[rev-vdW-DF2] BH3* → BH2* + H* on Rh(111) already carrying 11.9 × 10¹⁴ F adatoms/cm², 1.01 nm² cell (remark: this method missed its lab check on clean surfaces' barriers): activation barrier from the adsorbed reactant = 0.36 eV, reverse activation barrier from the separately adsorbed products = 0.17 eV, energy of the transition state less that on the clean surface, both relative to the gas = 1.85 eV